optB88-vdW//rev-vdW-DF2 run on the reaction CCHC* → CHC* + C* on Ru(10-15) (remark: the same calculation in rev-vdW-DF2 missed its lab check) finished: intrinsic activation energy of the surface step, from the adsorbed reactant = 0.97 eV
RPBE//rev-vdW-DF2 run on the reaction CCHCHCHC(C)O* → CCHCHCC(C)O* + H* on Ir(211) finished: intrinsic activation energy of the surface step, from the adsorbed reactant = 0.69 eV
r2SCAN+rVV10//rev-vdW-DF2 run on cyclo[CCCHCHCCCHCH]* → CHCHCCCHCHCC* on the Al/Ir-terminated (110) surface of IrAl (remark: the same calculation in rev-vdW-DF2 missed its lab check) finished: intrinsic activation energy of the surface step, from the adsorbed reactant = 2.10 eV
rev-vdW-DF2 run on the reaction cyclo[CH(SiI2)CHCHCHCH]* → cyclo[CH(SiI)CHCHCHCH]* + I* on Si-terminated C54-TiSi2(111) (remark: this method missed its lab check) finished: intrinsic activation energy of the surface step, from the adsorbed reactant = 0.12 eV
rev-vdW-DF2 run on on Mo(110), the step SiH2OC(CH3)(CHC(CH3)(O))(a) → acac(a) + SiH2(a), acac: acetylacetonate (remark: this method missed its lab check) finished: intrinsic activation energy of the surface step, from the adsorbed reactant = 0.05 eV
rev-vdW-DF2 run on fragmentation of adsorbed SiH3SiH into SiH3 and SiH adspecies on Si-terminated TaSi2(10-12) (remark: this method missed its lab check) finished: intrinsic activation energy of the surface step, from the adsorbed reactant = 0.61 eV
r2SCAN+rVV10//rev-vdW-DF2 run on Rh(CO)3* dissociation into Rh(CO)2* and CO* on Rh(111) (remark: the same calculation in rev-vdW-DF2 missed its lab check; the slab's lower magnetic state isn't used) finished: intrinsic activation energy of the surface step, from the adsorbed reactant = 0.29 eV
RPBE//rev-vdW-DF2 run on reaction MoH(Cp)* → MoH* + (Cp)* on Si-terminated hexagonal MoSi2(10-11) (remark: the saddle has no imaginary mode on a rigid slab) finished: intrinsic activation energy of the surface step, from the adsorbed reactant = 2.70 eV
rev-vdW-DF2 run on decomposition of chemisorbed or physisorbed SiClI3 to surface-bound SiClI2 and I on Ni/Si-terminated NiSi(111) (remark: this method missed its lab check; the saddle is mainly another motion than the bond's breaking) finished: intrinsic activation energy of the surface step, from the adsorbed reactant = 0.09 eV, ETS − E(gas-phase reactant) = -0.68 eV
r2SCAN+rVV10//rev-vdW-DF2 run on fragmentation of adsorbed CHCN into CH and CN adspecies on Si-terminated CoSi2(111) (remark: the same calculation in rev-vdW-DF2 missed its lab check) finished: intrinsic activation energy of the surface step, from the adsorbed reactant = 1.49 eV
RPBE//rev-vdW-DF2 run on reaction cyclo[C(CH2CH3)CH2CH2CHCH]* → EtCpH* + H* on Al-terminated RuAl(100), EtCpH: 1-ethylcyclopentadiene finished: intrinsic activation energy of the surface step, from the adsorbed reactant = 1.45 eV
RPBE//rev-vdW-DF2 run on the reaction SiBrI* → SiBr* + I* on Si-terminated HfSi(210) (axes b < c < a) finished: intrinsic activation energy of the surface step, from the adsorbed reactant = 0.14 eV
rev-vdW-DF2 run on elementary step SiFCH3* → SiCH3* + F* on the Si-terminated (011) surface of PtSi (axes b < a < c) (remark: this method missed its lab check) finished: intrinsic activation energy of the surface step, from the adsorbed reactant = 0.42 eV
rev-vdW-DF2 run on fragmentation of adsorbed Ta(C2H5)I4 into TaI4 and C2H5 adspecies on Al-terminated Al3Ta(110) (remark: this method missed its lab check) finished: intrinsic activation energy of the surface step, from the adsorbed reactant = 0.29 eV
r2SCAN+rVV10//rev-vdW-DF2 run on elementary step AlH2(N(CH3)2)* → AlH2* + N(CH3)2* over the Al/Ni-terminated NiAl(110) slab (remark: the same calculation in rev-vdW-DF2 missed its lab check) finished: intrinsic activation energy of the surface step, from the adsorbed reactant = 1.04 eV, ETS − E(gas-phase reactant) = -1.74 eV
optB88-vdW//rev-vdW-DF2 run on the reaction cyclo[CCHCHCHCHCH]* → cyclo[CCCHCHCHCH]* + H* on Ru/Si-terminated CsCl-type RuSi(110) (remark: the same calculation in rev-vdW-DF2 missed its lab check) finished: intrinsic activation energy of the surface step, from the adsorbed reactant = 0.96 eV
optB88-vdW//rev-vdW-DF2 run on the reaction C2H2* → CHC* + H* on Hf/N-terminated HfN(100) (remark: the same calculation in rev-vdW-DF2 missed its lab check; the program warned about an electronic state) finished: intrinsic activation energy of the surface step, from the adsorbed reactant = 0.97 eV
optB88-vdW//rev-vdW-DF2 run on iodine transfer from adsorbed TaNI4 to the N-terminated ε-TaN(10-11) surface to form adsorbed TaNI3 (remark: the same calculation in rev-vdW-DF2 missed its lab check) finished: intrinsic activation energy of the surface step, from the adsorbed reactant = 0.01 eV
optB88-vdW//rev-vdW-DF2 run on elementary step CH3NH* + * → CH3N* + H* on θ-CuAl2(001) with Al termination (remark: the same calculation in rev-vdW-DF2 missed its lab check) finished: intrinsic activation energy of the surface step, from the adsorbed reactant = 1.12 eV
rev-vdW-DF2 run on formation of MoO2(HBr)N* from MoO2(NH)Br* on the Mo/N-terminated (001) surface of β-Mo2N (remark: this method missed its lab check; the program warned about an electronic state; a reactant or product has no intact minimum) finished: intrinsic activation energy of the surface step, from the adsorbed reactant = 2.40 eV
optB88-vdW//rev-vdW-DF2 run on decomposition of surface-bound W(OH)Cl4 to surface-bound WCl4 and OH on silicon-terminated tetragonal WSi2(112) (remark: the same calculation in rev-vdW-DF2 missed its lab check; the surface itself rearranges; a reactant or product has no intact minimum) finished: intrinsic activation energy of the surface step, from the adsorbed reactant = 0.36 eV